Simulation summary

- C20H22O6 (space group C2): r2SCAN+rVV10 2p orbital population per C atom (occupied states) 2.8, mean energy of the filled carbon 2p states measured from the valence band edge -4.54 eV, 1s orbital population per H atom (occupied states) 0.7, mean energy of the filled hydrogen 1s states measured from the valence band edge -5.15 eV, 2p orbital population per O atom (occupied states) 4.6, mean energy of the filled oxygen 2p states measured from the valence band edge -3.62 eV
- YRh2B2C (space group I4/mmm): r²SCAN 2p orbital population per C atom (occupied states) 3.4, mean energy of the filled carbon 2p states measured from the Fermi level -4.30 eV
- KPbF3 (space group P2_13): r²SCAN 2p orbital population per F atom (occupied states) 5.7, mean energy of the filled fluorine 2p states measured from the valence band edge -2.65 eV
- C6H8N2O2 (space group P2_1/c): r2SCAN+rVV10 2p orbital population per C atom (occupied states) 2.7, mean energy of the filled carbon 2p states measured from the valence band edge -5.66 eV, 1s orbital population per H atom (occupied states) 0.6, mean energy of the filled hydrogen 1s states measured from the valence band edge -5.76 eV, 2p orbital population per O atom (occupied states) 4.5, mean energy of the filled oxygen 2p states measured from the valence band edge -3.00 eV